ordered In₀.₅Al₀.₅P (Pmn2₁); DFT-r2SCAN; G-modulus: 42 GPa; Young's modulus: 107 GPa
Cu₃FeS₄ (I-42m); DFT-r2SCAN; B0: 85 GPa
CsYMgTe₃ (Cmcm); r2SCAN+rVV10; enthalpy of formation: -1.47 eV/atom
Nb₇Ir₂₂Zn₇ (Pmmm); DFT-r2SCAN; calculated bandgap: 0.00 eV